Computed values

At the PBEsol level, InHgPdPt (Pmmm, No. 47) shows an E_f of -0.3 eV atom⁻¹.
At the PBEsol+DMFT level, Ni2HfSi2 (I4/mmm, No. 139) shows a long-time d-shell moment in the paramagnet (maximum over sites) of 0.044 μ_B, a max. d-shell μ_inst of 0.963 μ_B and an effective mass enhancement of 1.137.